Calculated properties

At the HSE06 on r2SCAN geometries level, an In atom (with a share of the trapped electrons; neighbours O at 2.04, 2.17, 2.27, 2.39 and 2.56 Å; nearest metal Ga at 2.90 Å; 1.94 Å from the defect) at an O vacancy (charge 0; the missing O was bonded to 3 In and 1 Ga; nearest metals Ga at 1.7 Å, In at 1.9 Å, In at 2.4 Å, In at 2.9 Å and In at 3.5 Å) in a-In–Ga–Zn–O with cation ratio In:Ga:Zn = 10:1:1 (remark: such values missed their lab check, which had only other elements; a learned potential made the glass) shows a ¹¹⁵In quadrupole coupling C_Q (eQV_zz/h) of -311 MHz and an asymmetry parameter of the nuclear quadrupole interaction of 0.34. According to HSE06 on r2SCAN geometries, an In atom (with a share of the trapped electrons; neighbours O at 2.21, 2.22, 2.25 and 2.36 Å; nearest metal Zn at 2.72 Å; 1.84 Å from the defect) at an O vacancy with one H 3.8 Å away (charge -1; as H on metal; the missing O was bonded to 3 In and 1 Zn; the metals nearest to the vacant site are Zn at 1.8 Å, In at 1.8 Å, In at 2.2 Å, Zn at 2.9 Å and In at 3.2 Å) in amorphous oxide of In and Zn in the atomic ratio 2:1 (remark: such values missed their lab check, which had only other elements; a learned potential made the glass; it may ionize in a larger cell; metals trap two of the electrons, and in HSE06 such forms are almost never as stable as charge +1) has a ¹¹⁵In quadrupole coupling C_Q (eQV_zz/h) of -340 MHz and an asymmetry parameter of the nuclear quadrupole interaction of 0.83. According to r2SCAN meta-GGA, an In atom (bonded to 4 O and 1 H; to 4 O without the defect; 1.87 Å from the defect) at an O vacancy holding one H (charge +1; as H on metal; the missing O was bonded to 1 In and 3 Zn; nearest metals Zn at 1.7 Å, In at 1.9 Å, Zn at 2.2 Å, Zn at 2.7 Å and In at 3.3 Å) in amorphous oxide of In and Zn in the atomic ratio 1:2 (remark: such values missed their lab check, which had only other elements; a learned potential made the glass) has a ¹¹⁵In quadrupole coupling C_Q (eQV_zz/h) of -188 MHz and an asymmetry parameter of the nuclear quadrupole interaction of 0.77. At the HSE06 on r2SCAN geometries level, an In atom (bonded to 6 O; to 5 O without the defect; 3.77 Å from the defect) at an O vacancy (charge +2; the missing O was bonded to 3 In and 1 Zn; nearest metals In at 2.0 Å, Zn at 2.2 Å, In at 2.4 Å, In at 2.5 Å and In at 3.5 Å) in amorphous oxide of In and Zn in the atomic ratio 1:1 (remark: such values missed their lab check, which had only other elements; a learned potential made the glass) shows a ¹¹⁵In quadrupole coupling C_Q (eQV_zz/h) of 204 MHz. According to r2SCAN meta-GGA, an In atom (with a share of the trapped electrons; neighbours O at 2.11, 2.18, 2.24, 2.33 and 2.38 Å; nearest metal Ga at 2.65 Å; 1.95 Å from the defect) at an O vacancy with one H 2.9 Å away (charge -1; as H on metal; the missing O was bonded to 2 In, 1 Ga and 1 Zn; the metals nearest to the vacant site are Ga at 1.6 Å, In at 1.9 Å, Zn at 2.3 Å, In at 2.3 Å and Zn at 3.0 Å) in amorphous In-Ga-Zn oxide (In:Ga:Zn = 2:1:1) (remark: such values missed their lab check, which had only other elements; a learned potential made the glass; it may ionize in a larger cell; metals trap two of the electrons, and in HSE06 such forms are almost never as stable as charge +1) has a ¹¹⁵In quadrupole coupling C_Q (eQV_zz/h) of -166 MHz and an asymmetry parameter of the nuclear quadrupole interaction of 0.52. At the HSE06 on r2SCAN geometries level, an In atom (neighbours O at 2.08, 2.08, 2.13, 2.19 and 2.23 Å; nearest metal Ga at 3.00 Å; 2.73 Å from the defect) at interstitial H (charge +1; as a hydroxyl; nearest metals Ga at 2.3 Å, Ga at 2.5 Å, In at 2.7 Å, In at 2.8 Å and Ga at 3.3 Å) in amorphous oxide of In and Ga in the atomic ratio 1:1 (remark: such values missed their lab check, which had only other elements; a learned potential made the glass; includes a lasting rearrangement of the glass) shows a ¹¹⁵In quadrupole coupling C_Q (eQV_zz/h) of -230 MHz and an asymmetry parameter of the nuclear quadrupole interaction of 0.74. At the r2SCAN meta-GGA level, an In atom (bonded to 5 O; 3.04 Å from the defect) at interstitial H (charge -1; as H on metal; nearest metals In at 1.7 Å, Ga at 2.6 Å, In at 2.8 Å, In at 3.0 Å and In at 3.4 Å) in amorphous oxide of In and Ga in the atomic ratio 2:1 (remark: such values missed their lab check, which had only other elements; a learned potential made the glass; usually not the lowest form at this charge; includes a lasting rearrangement of the glass) shows a ¹¹⁵In quadrupole coupling C_Q (eQV_zz/h) of -223 MHz and an asymmetry parameter of the nuclear quadrupole interaction of 0.68. According to HSE06 on r2SCAN geometries, an In atom (bonded to 4 O; to 5 O without the defect; 2.40 Å from the defect) at an O vacancy holding one H (charge +1; as H on metal; the missing O was bonded to 1 In and 3 Zn; nearest metals Zn at 2.1 Å, Zn at 2.2 Å, Zn at 2.4 Å, In at 2.4 Å and Zn at 3.1 Å) in amorphous oxide of In and Zn in the atomic ratio 1:5 (remark: such values missed their lab check, which had only other elements; a learned potential made the glass) has a ¹¹⁵In quadrupole coupling C_Q (eQV_zz/h) of -157 MHz.